r²SCAN+rVV10 gives Np2AgK2Se6 (space group P-1) an avg. Bader charge (K) of 0.81 e, an avg. Bader charge (Ag) of 0.46 e, an avg. Bader charge (Np) of 1.91 e and an avg. Bader charge (Se) of -0.98 e.
r²SCAN+rVV10 predicts that TlCsGeOS2 (space group C2/m) has a main component Vzz of the EFG tensor at Cs of 6.66 ×10²¹ V/m², an asymmetry parameter η of the Cs EFG tensor of 0.28, an abs(CQ) for Cs of 0.552 MHz, a highest-frequency Cs NQR line of 0.117 MHz, a main component Vzz of the EFG tensor at Tl of -18.0 ×10²¹ V/m² and an asymmetry parameter η of the Tl EFG tensor of 0.09.
r²SCAN predicts that Tb2PrK3O6 (space group C2/m) has a hole effective mass at 3° from the a axis of 2.2 m0, an effective hole mass parallel to b of 2.5 m0 and an effective mass of holes at 3° to the ab-plane normal of 8.5 m0.
r²SCAN+U gives VNbLaO6 (space group C2) an effective mass of holes in the [10−1] direction of 3.9 m0.
r²SCAN predicts that PuPdCd2O6 (space group C2/m) has an effective mass of electrons along the crystallographic b axis of 3.0 m0, an electron mass parallel to the c-axis of 3.9 m0 and an effective electron mass along a* of 22 m0.
r²SCAN+U predicts that In4MnCaO8 (space group R3m) has a K/G of 3.42, a longitudinal elastic wave velocity (vl) of 5.78 km s⁻¹, a transverse speed of sound of 2.65 km s⁻¹, a Debye-averaged speed of sound of 2.99 km s⁻¹, a ΘD of 372 K and a minimum lattice thermal conductivity κ_min of 1.1 W/m·K.
HSE06 predicts that C14H13N5O5S (space group P-1) has a calculated E_gap of 3.4 eV.
r²SCAN predicts that Cu13TiSb3S16 (space group P-43n) has an average electron effective mass of 0.10 m0.